| Crystal | Symmetry | Case | Theory | Remark | Result | observed |
|---|---|---|---|---|---|---|
| Si3N4 | - | (0001) film, about 7 Å thick, with Sb for the outermost N | PBE+D3(BJ) | - | ionization potential 5.20 eV | - |
| TaMoSe4 | P-6m2 | Bi substituting for Se (next to 3 Ta), 1 in 16 | PBE+D3(BJ) | - | energy of substitution 1.71 eV | - |
| CoNiAl2(001) surface | P21, monoclinic | thickness t = 13.7 Å | GGA-PBE | - | work function φ 4.46 eV | - |
| LiGaS2 | R3m | (11-20) surface, 3.6 Å film | GGA-PBE | - | ionization potential 6.57 eV | - |
| hcp zirconium(11-20) surface | - | thickness t = 6.5 Å | PET-OMAD-S (machine-learned potential) | - | surface formation energy 1.78 J/m2 | Zr (α (hcp), P63/mmc): mean surface energy = 1.9 J/m² |
| L10 NiCu | - | - | GGA-PBEsol | doubtful | N(E) within ~0.2 eV of EF 1.146 states/eV per atom | - |
| Co2NiSi6(100) surface | Immm, orthorhombic | thickness t = 7.6 Å | DFT-LDA | - | work function φ 5.17 eV | - |
| Sn2S3Se | Pm | - | rev-vdW-DF2 | - | theoretical VBM–CBM gap 0.74 eV | - |
| CoNiSi2(110) surface | Pmm2, orthorhombic | thickness t = 8.6 Å | r2SCAN+rVV10 | doubtful: it includes the strain energy of another functional's geometry | surface formation energy 1.67 J/m2 | - |
| Ag2CS3 | Cmc21, orthorhombic | - | GGA-PBE | - | ΔHf 0.13 eV atom⁻¹ | - |
| wurtzite AlN | P63mc | C substituting for N, under +0.75% of biaxial strain in the (0001) plane, 1 in 18 | rSCAN | - | largest single-site spin moment (m_max) 0.312 μB | - |
| ZrSSe | P-3m1, trigonal | freestanding sheet, 2 ML | PBE+D3(BJ) | - | ⟨dNN⟩ 2.613 Å; height difference Δz between the highest and lowest atoms 9.315 Å; average interlayer distance d 5.971 Å | - |
| ordered Cd0.5Hg0.5S0.5Te0.5(11-20) surface | P3m1, trigonal | thickness t = 4.4 Å | GGA-PBEsol | - | conduction band minimum below the vacuum level 3.75 eV | - |
| B2 TiRu(110) surface | Pm-3m, cubic | thickness t = 4.4 Å | GGA-PBE | - | work function φ 4.37 eV | - |
| Ba2TiTaO6 | Cmmm, orthorhombic | fluorine dopant on an oxygen site (next to 2 Ti), substituted fraction x = 1/18 | GGA-PBEsol | - | N(E) within ~0.4 eV of EF 0.250 states/eV per atom | - |
| niccolite (nickel arsenide) | - | (11-20) surface plane, thickness t = 3.6 Å | GGA-PBE | - | ⟨dNN⟩ 2.338 Å; film thickness measured between the outermost atomic centers 2.342 Å; shortest interatomic distance 2.338 Å | - |